Simulation summary

When the removal of one surface atom as SiF2(g) on H-passivated Si(110) slab, one H per top Si atom, with 3.2 HF per square nanometre adsorbed on it (1.25 nm^2 surface supercell) is calculated with rev-vdW-DF2//r2SCAN+rVV10 (remark: not checked against measurements; a rebuilt layer, which a real surface needn't reach; an upper bound), the energy cost of removal at the easiest site found, with any ligands abstracted from the surface is 1.81 eV.
When a slab model of the monoclinic HfO$_2$ (001) surface (P21/c, free-standing, 8 cation layers) (clean surface) is calculated with r2SCAN+rVV10 (remark: not checked against measurements), the layer-averaged bond length for cation layer 1 (layer 1 outermost, both faces averaged) is 2.055 angstrom, the layer-averaged bond length for cation layer 2 (layer 1 outermost, both faces averaged) is 2.115 angstrom, the layer-averaged bond length for cation layer 3 (layer 1 outermost, both faces averaged) is 2.122 angstrom and the layer-averaged bond length for cation layer 4 (layer 1 outermost, both faces averaged) is 2.123 angstrom.
When the reaction NH3(g) → NH2* + H* (dissociative adsorption; NH2 goes to the Ga atom and H to the N atom) at two bonded surface atoms (bare Ga and bare N) on clean GaN:Sc (10$\bar{1}$0) (one Sc on the closest like outermost-layer site not bonded to the site of interest) (periodic surface cell, 1.32 nm²) is calculated with HSE06-D3(BJ)//r2SCAN+rVV10 (remark: r2SCAN+rVV10 missed its lab check on barriers; the adsorbed state is at another site), the barrier height referenced to the adsorbed state is 0.92 eV.
When the CH$_3$C overlayer on ZrSi$_2$(021) (Si termination, c < a < b) (cell cross-section 0.92 nm^2) is calculated with r2SCAN+rVV10//rev-vdW-DF2 (remark: not checked against measurements; lies above a mixture of thinner and denser layers in rev-vdW-DF2), the average formation energy per adsorbate at a coverage of 7.6 nm⁻², relative to gas-phase CH$_4$ and H$_2$ is 2.34 eV.
When a $\mathrm{As_{i}}$ center in corundum (aluminum(III) oxide) is calculated with r2SCAN with HSE06 band edges (remark: a lower state may be missing; the host's gap may be too narrow), the (+1/-1) thermodynamic transition level above the valence band edge is 5.80 eV and the (+1/-1) thermodynamic transition level below the conduction band edge is 2.30 eV.
We ran r2SCAN-D4//ωB97X-D3(BJ) on the gas-phase DEA channel Y(NH$_2$)$_3$ + e⁻ → Y(NH$_2$)$_2$ + NH$_2$⁻ (remark: not checked against measurements) and found that its reaction threshold energy from thermochemistry at 0 K is 3.46 eV.
We ran HSE on body-centered cubic elemental tantalum (remark: not checked against measurements) and found that its resistivity–mean free path product, constant-λ approximation is 4.47 ×10⁻¹⁶ Ω m².
We ran rev-vdW-DF2 on the reaction CoCl2* + Si* → CoCl* + SiCl* on Co/Si-terminated CoSi(100) (remark: this method missed its lab check; the saddle is only one stage's, and another may be higher; the barrier may be too low, as DFT didn't follow the whole path; DFT didn't follow the whole path; the top lies below the separated reactants or products) and found that its reaction barrier referenced to the separately adsorbed reactants is 0.06 eV.
We ran RPBE on rescaled PBEsol geometries on the step running along the [1$\bar{1}$1] direction on the (110) facet of cubic ruthenium monoaluminide (space group Pm$\bar{3}$m, no. 221) (non-reconstructed (3 2 $\bar{1}$) vicinal slab, 1 ML step height, 6.1 Å terrace width) (remark: such dipoles came out smaller than the few measured ones) and found that its step dipole moment per repeat unit (positive when it reduces the work function) is 0.092 D.
We ran HSE on Cl on Se's site in free-standing monolayer SnSe (puckered) (remark: a shallow level, mostly set by the cell's size; depends on the cell's size; one charge is never the lowest in HSE06 (negative U); such values missed their lab check) and found that its (+1/0) thermodynamic transition level above the valence band edge is 1.32 eV, its donor ionization energy (+1/0) is 0.28 eV and its ε(+1/0) − E$_{vac}$ is -3.45 eV.
When the Ni–vacancy pair moving on the Mg sublattice in rock-salt magnesium monoxide (path: the lowest for long-range travel, charge -2) is calculated with GGA-PBEsol (remark: a rival form or path lies close; the supercell may bias an open shell's anisotropy; not checked against measurements), the biaxial strain sensitivity of the activation energy for migration, (001) plane, tension positive, signed minimum over orientations is -143 meV/%, the dE_m/dε for in-plane biaxial strain, (001) plane (ε > 0 in tension, max. over orientations) is -43 meV/%, the minimum strain derivative of the migration barrier over orientations, uniaxial stress along [110] (tensile strain positive) is -127 meV/% and the maximum strain derivative of the migration barrier over orientations, uniaxial stress along [110] (tensile strain positive) is -8 meV/%.
We ran optB88-vdW//rev-vdW-DF2 on the reaction AlHCl* → AlCl* + H* on Al/Rh-terminated RhAl(110) (remark: this method puts whole depositions too far uphill; a bond is so stretched that an adsorbate may be little more than its pieces) and found that its reaction energy relative to isolated adsorbed species, without coadsorbate interactions is -0.13 eV.